Q: What does LDA give for I incorporated on the Se sublattice (site 1 of 2) in trigonal Al4TeSe2S (P3m1, #156) (1 out of 8) (remark: doubtful: it includes the strain energy of another functional's geometry)?
A: The substitution energy E_sub is 1.04 eV.

Task: estimate the TPSS result for the (010) surface of GeSi3 (P21/m) (7.8 Å film, hydrogen-capped).
Answer: ionization energy 4.92 eV

Task: estimate the PBE+D3(BJ) result for Sb incorporated on the S sublattice in trigonal Ga4Te2SeS (P3m1, #156) (1 out of 4) (remark: doubtful).
Answer: net magnetic moment of the simulation cell (spin only) 0.206 μ_B and largest atomic spin magnetic moment 0.026 μ_B

Q: What does PBE give for orthorhombic AuCuSn2 (010) (Imm2, #44) (slab thickness = 16.0 Å)?
A: The surface energy is 0.90 J m-2.